Computed values

Al6Ru5Fe in Immm by r²SCAN => plasma frequency ω_p 4.04 eV, root mean square (RMS) electron velocity on the Fermi surface 5.47 ×10⁵ m/s, ρ_0 × λ 17.2 ×10⁻¹⁶ Ω m², min. plasma freq. 3.30 eV, largest principal plasma frequency 4.61 eV, electrical resistivity times electron mean free path (ρ·λ) for transport along the best axis 13.0 ×10⁻¹⁶ Ω m²